| formula | space group | method | volume [Å³ per atom] |
|---|---|---|---|
| Tl2TiWO6 | Imma | HSE | 14.2 |